DFT results

PET-MAD-S 1.6 (machine-learned potential) run on In6PBi4Sb (P3m1) finished: lowest zone-center optical phonon frequency (negative if imaginary) = 19.32 cm-1
BLYP run on LaPbSbO6 (P312), at 10 GPa finished: lowest zone-center optical phonon frequency (negative if imaginary) = 70.77 cm-1, average ε_∞ = 4.506, n_avg (long-wavelength limit, mean over directions) = 2.123, Δn (n_e − n_o) = -0.182
HISS run on YSi2 (P6/mmm), +3.6% [1-100] uniaxial strain finished: lowest zone-center optical phonon frequency (negative if imaginary) = 105.9 cm-1
DFT (r2SCAN) run on AgAlS2 (P63/mmc) finished: lowest zone-center optical phonon frequency (negative if imaginary) = 17.54 cm-1, average ε_∞ = 6.354, n_avg (long-wavelength limit, mean over directions) = 2.521, Δn (n_e − n_o) = 0.248 [measured: AgAlS2 (chalcopyrite, I-42d): refractive index 2.3]
DFT (r2SCAN) run on Ta3Mo (Immm), keeping the Zr3Mo lattice finished: lowest zone-center optical phonon frequency (negative if imaginary) = 84.59 cm-1
DFT-PBEsol run on WRu2Ni (P4/mmm), -2% uniaxial strain along [001] finished: lowest zone-center optical phonon frequency (negative if imaginary) = 124.2 cm-1
hybrid DFT (HSE06) run on Ca4N2ClI (R-3m), -1.2% (11-20) biaxial strain finished: lowest zone-center optical phonon frequency (negative if imaginary) = 65.23 cm-1
DFT (r2SCAN) run on Rb3TaS2Se2 (Fmm2) finished: lowest zone-center optical phonon frequency (negative if imaginary) = 41.85 cm-1, average ε_∞ = 3.517, n_avg (long-wavelength limit, mean over directions) = 1.875
DFT-PBEsol run on Mg2SiO4 (P-3m1), +1.5% biaxial strain in the (0001) plane finished: lowest zone-center optical phonon frequency (negative if imaginary) = 150.9 cm-1, mean phonon thermal conductivity κ_ph at a temperature of 300 K = 5.921 W/mK, κ_lat ⊥ c at 300 K = 3.806 W/mK, lattice thermal conductivity in the c direction at 300 K = 10.15 W/mK, average κ_L at 300 K (isotopically pure) = 6.006 W/mK [measured: unstrained Mg2SiO4 (forsterite, Pnma): thermal conductivity 3 W/(m K) (ceramic, 298 K), thermal conductivity 3.3 W/(m K) (ceramic), thermal conductivity 0.034 W/(cm K) (ceramic)]
PET-OMat-S (machine-learned potential) run on MgHgSn2As3P (P1), +2.25% biaxial strain parallel to (001), zero out-of-plane strain finished: lowest zone-center optical phonon frequency (negative if imaginary) = 39.21 cm-1
DFT-PBEsol run on PdB (Cmcm) finished: lowest zone-center optical phonon frequency (negative if imaginary) = 165.2 cm-1
DFT (r2SCAN) run on ordered In0.25Ga0.75P (Amm2) finished: lowest zone-center optical phonon frequency (negative if imaginary) = 63.80 cm-1, mean phonon thermal conductivity κ_ph at a temperature of 300 K = 48.84 W/mK, average κ_L at 300 K (isotopically pure) = 50.69 W/mK
PET-MAD-S 1.6 (machine-learned potential) run on CaSnTeO6 (P312) finished: lowest zone-center optical phonon frequency (negative if imaginary) = 129.1 cm-1, mean phonon thermal conductivity κ_ph at a temperature of 300 K = 10.80 W/mK, κ_lat ⊥ c at 300 K = 13.57 W/mK, lattice thermal conductivity in the c direction at 300 K = 5.266 W/mK, average κ_L at 300 K (isotopically pure) = 11.10 W/mK
HSE12 run on NbAl (Fd-3m) finished: lowest zone-center optical phonon frequency (negative if imaginary) = 217.4 cm-1
DFT-PBEsol run on MgCdHgSe3 (P3m1) finished: lowest zone-center optical phonon frequency (negative if imaginary) = 23.15 cm-1, mean phonon thermal conductivity κ_ph at a temperature of 300 K = 1.888 W/mK, κ_lat ⊥ c at 300 K = 2.240 W/mK, lattice thermal conductivity in the c direction at 300 K = 1.182 W/mK, average κ_L at 300 K (isotopically pure) = 1.915 W/mK
rVV10+U+SOC run on CeSnO4 (P4/mmm), -3% (001) biaxial strain finished: lowest zone-center optical phonon frequency (negative if imaginary) = -291.3 cm-1
rVV10 run on bcc SF6 (Im-3m), at a pressure of 4 GPa finished: lowest zone-center optical phonon frequency (negative if imaginary) = -84.76 cm-1
DFT-PBEsol run on ordered InAs0.4Sb0.6 (R3m) finished: lowest zone-center optical phonon frequency (negative if imaginary) = 25.38 cm-1, mean phonon thermal conductivity κ_ph at a temperature of 300 K = 8.534 W/mK, κ_lat ⊥ c at 300 K = 9.060 W/mK, average κ_L at 300 K (isotopically pure) = 8.562 W/mK
DFT-PBEsol run on Sc2Zr2FeRuCo2 (I4mm) finished: lowest zone-center optical phonon frequency (negative if imaginary) = 117.7 cm-1
hybrid DFT (HSE06) run on SbCrF6 (R-3) (remark: doubtful: it relaxed to a cell whose proportions differ from the given one's by over 8%) finished: lowest zone-center optical phonon frequency (negative if imaginary) = 58.18 cm-1
DFT-PBEsol run on alpha-Sr2VO4, +2.4% biaxial strain parallel to (100), zero out-of-plane strain finished: lowest zone-center optical phonon frequency (negative if imaginary) = 110.0 cm-1
PET-OMat-S (machine-learned potential) run on TiCuSi2 (P4/nmm) finished: lowest zone-center optical phonon frequency (negative if imaginary) = 140.3 cm-1
hybrid DFT (HSE06) run on LaCdGa2Al (I-4m2) finished: lowest zone-center optical phonon frequency (negative if imaginary) = 37.22 cm-1
DFT (r2SCAN) run on AlZn3 (R-3m), +1.5% (0001) biaxial strain finished: lowest zone-center optical phonon frequency (negative if imaginary) = 100.7 cm-1